formula	space group	case	theory	remark	result
amorphous SiO₂ surface model (OH coverage = 4.1 nm⁻²)	-	band of the umbrella of CH3 bonded to Si (2 modes per cell) at the reacting site after the step O-H* + SiMe3(OEt) → O-SiMe2(OEt)* + CH4, 1.5 nm² cell	r²SCAN+rVV10	such values missed their lab check in r2SCAN+rVV10; one small patch, and a learned potential made the glass; the product may have lower forms	harmonic wavenumber (intensity-weighted mean) 1280 cm-1; harmonic wavenumber with D in place of H 1023 cm-1
ZnInGaO₄ (IGZO)	R3m, No. 160	yttrium-for-gallium substitution, ordered model, neutral, 1e20 defects/cm³, 300 K, relaxation-time approximation	HSE06 (partly with r²SCAN force constants) + T-matrix and Boltzmann transport	the same calculation in r2SCAN missed its lab check; the real, disordered material conducts heat much less well	phonon mean free path (below which 50% of the heat is carried) 180 nm
atomic oxygen adsorbed on rhodium (111) with fluorine preadsorbed at 11.9 atoms/nm²	-	1.01 nm² cell	rev-vdW-DF2	this method missed its lab check on clean surfaces	formation energy (against H2O(g) and H2(g)) 1.11 eV; change in adsorption energy from the clean surface (positive if weaker) 0.89 eV
amorphous GeS2	-	reaction S-S + CH3OH → S-OCH3 + H-S of one molecule with one S-S bond, at one 2.06 Å bond picked for a low transition state, with the attacked S bonded to 1 S and 1 Ge, and the leaving S to 1 S and 1 Ge at an angle of 93° to the bond	r²SCAN+rVV10	not checked against measurements; a learned potential made the glass	energy of the molecule beside the bond before it reacts (relative to the free gas and the empty glass) -0.23 eV
clean Ru(0001) surface	-	C atom (in C7H9; bonded to 3 H and C) of the adsorbed product of the step Ru(EtCp)2 → Ru(EtCp)* + EtCp*, coverage 0.99 per nm²	r²SCAN ΔSCF on r²SCAN+rVV10 geometries	not checked against measurements; the product may have lower forms	core-level C 1s binding-energy shift (relative to C bonded to 3 H and C in gaseous Ru(EtCp)2, after adding the adsorbate-free surface's work function) -0.25 eV; initial-state part of the C 1s shift (relative to C bonded to 3 H and C in gaseous Ru(EtCp)2, after adding the adsorbate-free surface's work function) 1.81 eV; final-state (screening) part of the C 1s shift (relative to C bonded to 3 H and C in gaseous Ru(EtCp)2, after adding the adsorbate-free surface's work function) -2.06 eV
Ta diffusion along the Σ3 (111)[1-10] symmetric tilt grain boundary in bcc Mo	-	-	r²SCAN	this method missed its lab check	energy of the substitutional Ta above the most stable state of Ta there 0.00 eV; energy of the pair of substitutional Ta and a vacancy on Mo sites above the most stable state of Ta there 0.90 eV; energy of the Ta interstitial or interstitialcy above the most stable state of Ta there 0.92 eV
amorphous indium gallium oxide with an atomic In:Ga ratio of 3:1	-	O atom (bonded to 4 In; 3.72 Å from the defect) at interstitial H (charge +1; as a hydroxyl; nearest metals In at 2.4 Å, In at 2.6 Å, Ga at 2.8 Å, In at 2.8 Å and In at 3.0 Å)	r²SCAN	not checked against measurements; a learned potential made the glass; includes a lasting rearrangement of the glass; without the cell's charged background, about 0.2 eV higher per unit of positive charge; with the core hole its sign may differ	initial-state O 1s binding-energy shift (relative to its element's mean in the defect-free film) 0.57 eV; initial-state O 1s binding-energy shift (relative to the same atom without the defect) 0.11 eV
amorphous indium zinc oxide with an atomic In:Zn ratio of 1:5	-	O atom (bonded to 1 In and 2 Zn at 1.90 to 2.15 Å), defect-free, quenched sample 6	r²SCAN with semicore states	such values missed their lab check; a learned potential made the glass	quadrupole coupling C_Q of ¹⁷O 4.43 MHz